When the recoil ejection of SiH from the surface of pristine Si(100) in the p(2×2) buckled-dimer reconstruction after an uptake of 0.8 HBr nm⁻² (1.18 nm² cell, 0 K, one simulation of a 8.174 eV kick along the outward normal to the whole SiH unit, which is anchored by 3 Si-Si bonds and whose Si sits 2.02 Å below the top atom) is calculated with r²SCAN molecular dynamics, the largest displacement in the slab (as the SiH comes clear) is 1.41 Å. When the recoil ejection of GeCl from the surface of bare p(2×2) buckled-dimer (100) surface of germanium modified by adding 6.3 chlorine atoms per square nanometer (1.28 nm² cell, 0 K, one simulation of a 6.591 eV kick along the outward normal to the whole GeCl unit, which is anchored by 3 Ge-Ge bonds and whose Ge sits 2.03 Å below the top atom) is calculated with r²SCAN molecular dynamics, the largest displacement in the slab (as the GeCl comes clear) is 1.20 Å. We ran r²SCAN molecular dynamics on the recoil ejection of CuBr from the surface of copper (111) (clean starting surface, added bromine coverage 6.1 nm⁻²) (single trajectory, E_recoil = 6.232 eV, whole-group kick of CuBr (shared ligands counted) outward along the surface normal, 9 Cu-Cu + 2 Br-Cu anchoring bonds, Cu depth 2.03 Å below the highest atom, 0.66 nm² cell at 0 K) and found that its largest displacement in the slab (as the CuBr comes clear) is 2.35 Å. We ran r²SCAN molecular dynamics on the recoil ejection of GaCl3 from the surface of pristine GaAs(110) after an uptake of 8.9 Cl atoms nm⁻² (0.6829 eV of recoil energy imparted along the outward normal to the entire GaCl3 moiety, attached via 1 Ga–Cl bond with its Ga lying 1.78 Å beneath the topmost atom, 1.35 nm² simulation cell, 0 K, single run) and found that its largest displacement in the slab (as the GaCl3 comes clear) is 0.78 Å.